Calculated properties

Compound; Symmetry; System; Method; Remark; Result
a free-standing (110) film of 16 cation layers cut from monoclinic (P21/c) HfO2; -; bare; PBEsol on r²SCAN+rVV10 geometries; not checked against measurements; "surface formation energy (mean of both faces) 1.53 J/m²; energy difference E − Em (m: bulk monoclinic P21/c phase) 226.2 meV per cation; size of the vacuum-level shift from one face to the other 0.00 eV"
low-density amorphous structure of InGaZnO4 at 5.53 grams per cubic centimetre; -; "In atom (with a share of the trapped electrons; neighbours O at 2.08, 2.18 and 2.18 Å; nearest metal In at 2.87 Å; 2.18 Å from the defect) at an O vacancy (charge 0; the missing O was bonded to 3 In and 1 Ga; nearest metals In at 2.2 Å, Ga at 2.2 Å, In at 2.4 Å, In at 2.8 Å and In at 3.0 Å)"; r²SCAN; a learned potential made the glass; s-electron gain inside the atomic sphere vs. the same atom with no defect 0.15
the gas-phase reaction Rh(EtCp)(C2H4)2 + NH3 → Rh(NH2)(C2H4)2 + EtCpH; -; -; ωB97M-V//PBE0-D3(BJ); not checked against measurements; "ΔH(298 K) of reaction 212.1 kJ mol⁻¹; Gibbs free energy of reaction at 298 K and 1 bar 198 kJ mol⁻¹; Gibbs free energy of reaction at 500 K and 1 bar 187 kJ mol⁻¹; Gibbs free energy of reaction at 700 K and 1 bar 175 kJ mol⁻¹"
W atom at the [1-100]-axis symmetric tilt grain boundary on the (11-21) plane of hcp Ru; -; one solute atom per 0.84 nm²; RPBE; only its sign in r2SCAN was checked against measurements; change in ideal work of separation per segregant atom, Rice-Wang thermodynamic model, segregant at its most favourable site on either fracture surface (negative if embrittling) -0.13 eV
NH3 on CH3-terminated Si(111), all top-layer Si dangling bonds capped by CH3; -; coverage 0.87 per nm², intact; r²SCAN+rVV10; -; "adsorbate charge state from Bader charge analysis (net charge, electron gain negative) 0.00 e; adsorption-induced vacuum level shift -0.28 eV"
bilayer of α-In2Se3-type Ga2S3 (fourfold side down) on α-In2Se3-type Ga2S3 (fourfold side up) in AcBbA AcCbA stacking; -; sites lettered from the bottom, anions in capitals; optB86b-vdW; "not checked against measurements; sensitive to the choice of valence shells"; "energy relative to AcBbA BaAcB stacking 67.44 meV per unit cell; van der Waals gap (distance between facing atomic planes) 3.755 angstrom"
HfZrO4; Pc; C on O's site, an ordered alloy, in its lowest form at each charge; r²SCAN; "the supercell may bias an open shell's anisotropy; not checked against measurements"; "lowest principal value of the force dipole tensor at defect charge q = +3, Fermi level at the top of the valence band (positive when it dilates the crystal) 5.7 eV; intermediate principal value of the force dipole tensor (elastic dipole, positive for dilation of the crystal) in the +3 charge state, EF at the valence band top 8.4 eV; most positive principal value of the elastic dipole tensor for charge state +3, Fermi level pinned at the VBM (positive for an expansive defect) 15.2 eV"
the gas-phase reaction MgCl(OH) → MgCl + OH; -; -; r²SCAN-D4//PBE0-D3(BJ); not checked against measurements; bond dissociation enthalpy (BDE) at 298 K 432.9 kJ mol⁻¹
AlH(CH3)2Br* + TiBr3* -> Ti(CH3)Br3* + AlH(CH3)Br* on γ-TiAl(110) with Al termination; -; -; harmonic transition-state theory on rev-vdW-DF2; "this method missed its lab check on barriers; the path may rise further; the barrier may be far too high, as the path may not begin at the reactant's lowest pose; only an estimate, as no saddle converged"; log₁₀(k_−1/s⁻¹), reverse step, per site with θ = 1 for each reacting adsorbate, T = 300 °C 6.1
a-SiO2 with 4.1 surface OH sites per nm²; -; "band of the Si-O stretch of O bonded to Hf and Si (mixed with the antisymmetric Hf-O stretch of O bonded to Hf and Si; Si-O stretch of OH bonded to Si; the lower in wavenumber of 2 such; one mode per cell) at the reacting site after the step O-H* + O-HfCl3* → (O)2HfCl2* + HCl (earlier: HfCl4 binds at O-H and loses Cl as HCl), 1.5 nm² cell"; rev-vdW-DF2; "such values missed their lab check in r2SCAN+rVV10; one small patch, and a learned potential made the glass; the product may have lower forms"; harmonic frequency 954 cm^-1
thermal ALD of MoSi2 on Si-terminated tetragonal MoSi2(112) from MoOCl4, then SiH3CH3; -; doses: 10 Pa for 2 s then 100 Pa for 10 s, with 5 s purges; a mean-field microkinetic model on optB88-vdW//rev-vdW-DF2 (worse than guessing on published processes); "this model missed its lab check; some by-products' volatility is assumed; saturation is unsure, as dense layers rebuild the surface; no growth of MoSi2, with solid SiO2 favoured; that may be false, as this functional puts deposition too far uphill"; "net Mo loading per cycle at T = 100 °C 0.00 atoms/nm²; net Si loading per cycle at T = 100 °C 0.00 atoms/nm²; net Mo loading per cycle at T = 200 °C 0.00 atoms/nm²; net Si loading per cycle at T = 200 °C 0.00 atoms/nm²"
gas-phase DEA reaction SiFBr2I + e⁻ → SiFBr2 + I⁻; -; -; B2GP-PLYP-D3(BJ)//ωB97X-D3(BJ); not checked against measurements; Eth (thermochemical, 0 K) 0.17 eV
bulk θ (C2/m) Al2O3; -; -; r²SCAN+rVV10; not checked against measurements; "volume per cation 23.25 Å³; energy relative to the bulk α (corundum, R-3c) phase 76.9 meV per cation"
gas-phase dissociative ionization e⁻ + ReO2(NMe2) → ReO(NMe2)⁺ + O + 2 e⁻; -; -; PBE0-D3(BJ)//ωB97X-D3(BJ); not checked against measurements; Eth (thermochemical, 0 K) 14.35 eV
gas-phase ligand exchange Ru(EtCp)2 + AlCl3 → Ru(EtCp)Cl + Al(EtCp)Cl2; -; -; ωB97M-V//ωB97X-D3(BJ); -; "Eckart tunneling correction factor for the highest transition state at 100 °C 1; Eckart tunneling correction factor for the highest transition state at 200 °C 1; Eckart tunneling correction factor for the highest transition state at 300 °C 1; Eckart tunneling correction factor for the highest transition state at 400 °C 1"
gaseous ZrH2F⁻; -; triplet, anion of: fluorodihydridozirconium; r²SCAN-D4//ωB97X-D3(BJ); "the singlet is spin-contaminated, so the true gap may differ much; a ground state's spin is unsure"; triplet-to-singlet electronic energy change -0.01 eV
zincblende BP; -; Mo replacing B (Mo_B); DD-RSH-CAM; -; "most positive stable charge state 1 e; lowest stable charge state -1 e"
wurtzite AlN; P6_3mc, #186; O replacing N (O_N), in its lowest form at each charge; DD-r²SCAN; not checked against measurements; "(-/+) level relative to the valence band maximum 5.80 eV; d(ET − EV)/dp, +1/-1 level 19 meV/GPa; pressure coefficient of the (+1/-1) transition level relative to the conduction band, as depth below the CBM 25 meV/GPa"
interstitial metal atom, Ru, in organosilicate low-k dielectric (SiCOH) with [CH3]/[Si] = 2/3; -; charge +1, Fermi level at mid-gap, mean over cells' lowest sites; DD-PBE0 on r²SCAN geometries; "not checked against measurements; the glass is a bond-switching model"; E_sol (ref. free Ru atom) -1.62 eV
HF-promoted aqueous hydrolysis of the Si-Si bond of SiH2(SiH3)-SiH3 (Si cluster model); -; 3 further explicit waters, etchant at 1 mol/L, direct path with no adduct; DLPNO-CCSD(T)/CBS//B3LYP-D4 plus ωB97M-V/SMD solvation; "this method missed its lab check; the change with temperature is unreliable"; per-bond log10 TST rate (rate in s⁻¹) for 1 M etchant at T = 80 °C -11.5
Al-substituted polar orthorhombic ZrO2 with Al on 6.25% of cation sites and 1.56% of the O sites vacant to compensate it; -; (111) film at -1% biaxial strain, one quasi-random Zr30Al2O63 cell, single domain, axis 1 the long one and 3 along the polarization as counted from fluorite; r²SCAN+rVV10; "not checked against measurements; the polar phase is strongly distorted"; "elastic constant C11 340 GPa; elastic constant C22 393 GPa; elastic constant C33 397 GPa; elastic constant C23 134 GPa; elastic constant C13 118 GPa; elastic constant C12 141 GPa"
free-standing (001) slab of tetragonal (P42/nmc) ZrO2 with 8 cation layers; -; indexed on a 3.6 × 3.6 × 5.2 Å cell, with 2 H2O taken up on each face per 26 Å² cell; r²SCAN+rVV10; not checked against measurements; parent-crystal ΔE vs. bulk monoclinic (P21/c) 60.9 meV per cation
bond scission in MoO(NH3)Cl* to give MoOCl* and NH3* on a β-Mo2N(001) slab terminated by Mo and N atoms; -; -; rev-vdW-DF2; this method missed its lab check; ETS − EIS, with the adsorbed reactant as initial state 0.60 eV
*CH3C(O)O → *CH2C(O)O + *H over Cu(111); -; -; rev-vdW-DF2; this method missed its lab check; ETS − EIS, with the adsorbed reactant as initial state 1.88 eV